## Ba1 Cu1 O6 Te2 in C2/c
r²SCAN results
electron m* (∥ b): 37 m₀

## Ge1 Pt2 Si1 Ti2 in Pm
r²SCAN results
nearest-neighbour bond length d(Pt–Si): 2.52 Å
nearest-neighbour bond length d(Ti–Pt): 2.52 Å
nearest-neighbour bond length d(Pt–Ge): 2.56 Å